| compound | symmetry | case | theory | remark | result |
|---|---|---|---|---|---|
| WTiSi4 | P4/nmm | - | HSE06 | - | calculated band gap 0.0 eV |
| BeZnS2 | Pmn2_1, orthorhombic | - | SevenNet-l3i5 (machine-learned potential) | - | lowest optical phonon at the zone centre (negative if imaginary) 85.02 cm⁻¹ |
| Pd2ZnAl | P4/mmm, tetragonal | fixed Pd2AuAl cell | r²SCAN | - | mean distance to the nearest neighbour 2.691 Å; mean distance from the Zn site to its 12 nearest neighbours 2.830 Å |
| Fr2RhF5 | P4/mmm, tetragonal | - | LDA | - | density of states within about 0.2 eV of the Fermi level 0.817 states/eV per atom; spin polarisation near the Fermi level -34.65 %; largest spin moment on one atom 0.233 μB |
| ZrMoSi | Fmmm, orthorhombic | - | PBEsol | - | longitudinal speed of sound in a polycrystal 6.599 km/s; transverse speed of sound in a polycrystal 3.806 km/s; elastic Debye temperature 498.7 K |
| CsSnBr3 | I4/mcm, tetragonal | - | HSE06 | - | calculated smallest direct gap 1.157 eV |
| Cu2Zn3 | R-3m | - | PBEsol | - | volume 13 Å³/atom |
| InGa3P2As2 | P3m1 | at 1 GPa | GFN1-xTB (tight binding) | - | lowest optical phonon at the zone centre (negative if imaginary) 32.96 cm⁻¹ |
| ScAgSSe | Cm, monoclinic | -2% isotropic strain within the (010) plane | HSE06 | - | calculated band gap 1.6 eV |
| AgRu2 | I4/mcm, tetragonal | - | LDA | - | formation energy 1.0 eV/atom |
| Ta4Nb | R-3m | - | PBEsol | - | bulk modulus 203 GPa |
| Y2CuGa | Fm-3m, cubic | - | r²SCAN | - | bulk modulus 74 GPa |
| CaH2CdO2Cl2 | P3m1, trigonal | - | PBEsol | doubtful | hole mass (harmonic mean over directions) 1.682 m_e |
| AgPd5Al4 | P4/mmm, tetragonal | - | PBEsol | - | volume 14 Å³/atom |
| TiNbB2 | Pm, monoclinic | - | SevenNet-l3i5 (machine-learned potential) | - | volume 11 Å³/atom |
| HfSn2S4Se2 | Cm, monoclinic | - | r2SCAN+D3(BJ) | - | mean electron effective mass 0.74 m_e |